{"formula": "Si36N22C28H54 model of a-SiCN:H at 39 at% H", "case": "reaction Si-C + HBr → Si-Br + H-C of one molecule with one Si-C bond, at one 1.89 Å bond picked for a low transition state, with the attacked Si bonded to 1 H, 2 N and 1 C, and the leaving C to 1 H and 3 Si at angles of 99°, 112° and 124° to the bond", "xc": "r²SCAN+rVV10", "remark": "the glass is a bond-switching model", "calculated gap of the cell at Γ (before the molecule comes) [eV]": 3.94, "calculated gap of the cell at Γ (with the molecule beside it, before it reacts) [eV]": 3.90, "calculated gap of the cell at Γ (in the product) [eV]": 4.00}